We ran r2SCAN with HSE06 band edges on germanium at the phosphorus position (Ge_P) in cubic InAl₃P₄ in P-43m, No. 215 (ordered alloy) (remark: this method missed its lab check) and found that its highest stable charge is 1 e and its lowest stable charge is -1 e.